Simulation summary

crystal; space group; theory; result
CaPtAgAl5; Imm2; r²SCAN; electric field gradient asymmetry η at the silver nucleus 0.15
LiHgPd2F8; C2/m; r²SCAN; "electric field gradient asymmetry η at the lithium nucleus 0.47; mercury electric field gradient (Vzz) 16.0 ×10²¹ V/m²; electric field gradient asymmetry η at the mercury nucleus 0.41"
FeIr2; Cmcm; r²SCAN; electric field gradient asymmetry η at the iron nucleus 0.26
WCrNiIr; Pmmm; r²SCAN; electric field gradient asymmetry η at the tungsten nucleus 0.59
C14H18Cl2HgN2; P-4b2; r2SCAN+rVV10; "electric field gradient asymmetry η at the nitrogen nucleus 0.24; mercury electric field gradient (Vzz) -28.8 ×10²¹ V/m²; electric field gradient asymmetry η at the mercury nucleus 0.07"
SrPtZn2Ge; Imm2; r²SCAN; electric field gradient asymmetry η at the germanium nucleus 0.10
Eu2Au3Al4Si2; Cmmm; r²SCAN; "electric field gradient asymmetry η at the europium nucleus 0.07; electric field gradient asymmetry η at the silicon nucleus 0.23"
Ni8PtSi4B2; I-42m; r²SCAN; electric field gradient asymmetry η at the silicon nucleus 0.16
LiHgInBr4; C2/m; r2SCAN+rVV10; "electric field gradient asymmetry η at the lithium nucleus 0.04; mercury electric field gradient (Vzz) -1.26 ×10²¹ V/m²; electric field gradient asymmetry η at the mercury nucleus 0.62"
BaSr2Ir; Cm; r2SCAN+rVV10; "electric field gradient asymmetry η at the barium nucleus 0.23; iridium electric field gradient (Vzz) -5.11 ×10²¹ V/m²; electric field gradient asymmetry η at the iridium nucleus 0.34"
Nb2IrZn; Pmmm; r²SCAN; "electric field gradient asymmetry η at the niobium nucleus 0.20; iridium electric field gradient (Vzz) -13.2 ×10²¹ V/m²; electric field gradient asymmetry η at the iridium nucleus 0.84"
ScRhPtAu; Pmmm; r²SCAN; electric field gradient asymmetry η at the rhodium nucleus 0.07
Mg2CoIr5B2; P4/mbm; r²SCAN; electric field gradient asymmetry η at the boron nucleus 0.01
CaPtZn2Ge; Imm2; r²SCAN; electric field gradient asymmetry η at the germanium nucleus 0.42
AgSbTeSe; Cm; r2SCAN+rVV10; electric field gradient asymmetry η at the antimony nucleus 0.05
MnAu3; I4/mmm; r²SCAN; electric field gradient asymmetry η at the manganese nucleus 0.22